Computed values

ωB97M-V/SMD//B3LYP-D4 run on the third transition state in the aqueous oxidation of the Si-P bond of Si(OH)3-PH2 (a cluster model of phosphorus-doped silicon) by peracetic acid, 3 further explicit waters, etchant at 1 mol/L, multistep oxidation; at this point: Si-P breaks and 4 H transfers finished: Si-P Wiberg bond order (bond to the leaving group) = 0.56, intrinsic atomic orbital charge on the central Si = 1.72 e, intrinsic atomic orbital charge on the leaving P = 0.81 e